| Formula | Space group | Theory | Result |
|---|---|---|---|
| C14H16BrNO4 | P21 | r2SCAN+rVV10 | distance between the nearest hydrogen and nitrogen atoms 1.03 Å; distance between the nearest carbon and hydrogen atoms 1.08 Å; distance between the nearest carbon and oxygen atoms 1.23 Å; d_NN(C–C) 1.38 Å; distance between the nearest carbon and bromine atoms 1.90 Å |
| 6H-BaTcO3 | - | r2SCAN | distance between the nearest technetium and oxygen atoms 2.00 Å; distance between the nearest barium and oxygen atoms 2.85 Å |
| Fe2Al9Si4O24 | C2/m | r2SCAN+U | distance between the nearest silicon and oxygen atoms 1.63 Å; distance between the nearest aluminum and oxygen atoms 1.83 Å; distance between the nearest iron and oxygen atoms 1.86 Å |
| Sn2SbTe | R-3m | r2SCAN+rVV10 | distance between the nearest tin and antimony atoms 3.04 Å; distance between the nearest tin and tellurium atoms 3.15 Å |
| SrBeAs2 | Fmm2 | r2SCAN | distance between the nearest beryllium and arsenic atoms 2.36 Å; d_NN(As–As) 2.47 Å; distance between the nearest strontium and arsenic atoms 3.15 Å |
| AgMnTe3 | R-3 | r2SCAN+rVV10 | distance between the nearest manganese and tellurium atoms 2.69 Å; distance between the nearest silver and tellurium atoms 2.79 Å |
| orthorhombic intermetallic Ta5Fe6Al | Immm, #71 | r2SCAN | distance between the nearest tantalum and iron atoms 2.59 Å; distance between the nearest iron and aluminum atoms 2.63 Å |
| orthorhombic cesium cadmium neptunium selenide CsCdNpSe3 | Cmcm, #63 | r2SCAN+rVV10 | distance between the nearest cadmium and selenium atoms 2.60 Å; distance between the nearest neptunium and selenium atoms 2.97 Å; distance between the nearest cesium and selenium atoms 3.60 Å |
| orthorhombic ordered BaTe0.75Se0.25 | Pmmm, #47 | r2SCAN+rVV10 | distance between the nearest barium and selenium atoms 3.37 Å; distance between the nearest barium and tellurium atoms 3.44 Å |
| tetragonal intermetallic MnPd5Cu2 | I4/mmm, #139 | r2SCAN | distance between the nearest manganese and palladium atoms 2.68 Å; distance between the nearest palladium and copper atoms 2.68 Å; d_NN(Pd–Pd) 2.68 Å |
| tetragonal Fr2K5O2Cl3 | I4/mmm, #139 | r2SCAN+rVV10 | distance between the nearest potassium and oxygen atoms 2.57 Å; distance between the nearest francium and oxygen atoms 2.74 Å; distance between the nearest potassium and chlorine atoms 3.30 Å |
| hexagonal rubidium molybdenum telluride RbMo3Te3 | P63/m, #176 | r2SCAN+rVV10 | d_NN(Mo–Mo) 2.64 Å; distance between the nearest molybdenum and tellurium atoms 2.82 Å; distance between the nearest rubidium and tellurium atoms 3.71 Å |
| rhombohedral chromium hafnium selenide CrHf3Se8 | R-3m, #166 | r2SCAN+rVV10 | distance between the nearest chromium and selenium atoms 2.57 Å; distance between the nearest hafnium and selenium atoms 2.65 Å |
| trigonal Ti3NbGe2C2 | P3m1, #156 | r2SCAN | distance between the nearest titanium and carbon atoms 2.12 Å; distance between the nearest niobium and carbon atoms 2.20 Å; distance between the nearest titanium and germanium atoms 2.72 Å |
| monoclinic intermetallic Pd3Cu5Au3 | Cm, #8 | r2SCAN | distance between the nearest copper and gold atoms 2.61 Å; distance between the nearest palladium and copper atoms 2.61 Å |
| monoclinic MgFeO(PO4) | Cc, #9 | r2SCAN+U | distance between the nearest phosphorus and oxygen atoms 1.54 Å; distance between the nearest iron and oxygen atoms 1.87 Å; distance between the nearest magnesium and oxygen atoms 1.95 Å |
| YSiF7 | P21 | r2SCAN | distance between the nearest silicon and fluorine atoms 1.68 Å; distance between the nearest yttrium and fluorine atoms 2.16 Å |
| triclinic Fe6OF11 | P1, #1 | r2SCAN+U | distance between the nearest iron and oxygen atoms 1.82 Å; distance between the nearest iron and fluorine atoms 1.98 Å |
| orthorhombic intermetallic SrNiAl2 | Cmcm, #63 | r2SCAN | distance between the nearest nickel and aluminum atoms 2.46 Å; distance between the nearest strontium and nickel atoms 3.03 Å |
| orthorhombic Ce4O3Cl4 | Pmm2, #25 | r2SCAN+U | distance between the nearest cerium and oxygen atoms 2.35 Å; distance between the nearest cerium and chlorine atoms 3.10 Å |
| Sr2RhTiO6 | C2/m | r2SCAN | distance between the nearest titanium and oxygen atoms 1.94 Å; distance between the nearest rhodium and oxygen atoms 1.98 Å; distance between the nearest strontium and oxygen atoms 2.61 Å |
| monoclinic molybdenum nickel phosphide Mo2NiP | C2/m, #12 | r2SCAN | distance between the nearest nickel and phosphorus atoms 2.18 Å; distance between the nearest molybdenum and phosphorus atoms 2.44 Å |
| tetragonal calcium gold germanide Ca5Au2Ge | I4/mcm, #140 | r2SCAN | d_NN(Au–Au) 2.75 Å; distance between the nearest calcium and gold atoms 3.05 Å; distance between the nearest calcium and germanium atoms 3.26 Å |
| BaPt3Ag2 | P6/mmm | r2SCAN | distance between the nearest platinum and silver atoms 2.77 Å; distance between the nearest barium and silver atoms 3.22 Å |
| CoBr2·4H2O | P21/c | r2SCAN+U+rVV10 | distance between the nearest oxygen and hydrogen atoms 0.97 Å; distance between the nearest cobalt and oxygen atoms 2.06 Å; distance between the nearest hydrogen and bromine atoms 2.29 Å |
| monoclinic barium platinum tin phosphide Ba2Pt6SnP | C2/m, #12 | r2SCAN | distance between the nearest platinum and phosphorus atoms 2.34 Å; distance between the nearest platinum and tin atoms 2.67 Å; distance between the nearest barium and platinum atoms 3.20 Å |
| Sc3CuO | P4/mbm | r2SCAN | distance between the nearest scandium and oxygen atoms 2.18 Å; distance between the nearest scandium and copper atoms 2.78 Å |
| CrSn2F6 | C2/c | r2SCAN+U+rVV10 | distance between the nearest chromium and fluorine atoms 1.96 Å; distance between the nearest tin and fluorine atoms 2.09 Å |
| monoclinic Cu5SnO4(BO3)2 | P21/c, #14 | r2SCAN+U | distance between the nearest boron and oxygen atoms 1.36 Å; distance between the nearest copper and oxygen atoms 1.88 Å; distance between the nearest tin and oxygen atoms 2.02 Å |
| orthorhombic potassium holmium zinc selenide KHoZnSe3 | Cmcm, #63 | r2SCAN+rVV10 | distance between the nearest zinc and selenium atoms 2.42 Å; distance between the nearest holmium and selenium atoms 2.84 Å; distance between the nearest potassium and selenium atoms 3.31 Å |
| Ni2PtBi6 | P-31m | r2SCAN+rVV10 | distance between the nearest nickel and bismuth atoms 2.62 Å; distance between the nearest platinum and bismuth atoms 2.78 Å |
| monoclinic calcium bismuth vanadium oxide CaBiVO5 | P21/c, #14 | r2SCAN | distance between the nearest vanadium and oxygen atoms 1.68 Å; distance between the nearest bismuth and oxygen atoms 2.11 Å; distance between the nearest calcium and oxygen atoms 2.30 Å |